First-principles data

1. Pb2FeTaO6 (space group P4/mmm), +0.8% biaxial strain in the (001) plane: PBEsol (remark: not the ground state) mean atomic volume 12.6 Å³ per atom
2. LaI2 (lanthanum diiodide), freestanding sheet: PBEsol (remark: without LO-TO splitting) highest Γ-point phonon frequency 135 1/cm